First-principles data

When Ga5CuSe4 in I-4, No. 82 is calculated with r²SCAN+rVV10, the shear modulus is 17 GPa and the Young's modulus is 45 GPa. We ran DFT-r2SCAN on IrCa6 in R-3, No. 148 and found that its shear modulus is 9 GPa and its Young's modulus is 24 GPa. We ran DFT-r2SCAN on Sn3Ti6C4 in P-6m2, No. 187 and found that its shear modulus is 102 GPa and its Young's modulus is 249 GPa. When HfNTe in P2/c, No. 13 is calculated with DFT-r2SCAN, the shear modulus is 19 GPa and the Young's modulus is 47 GPa.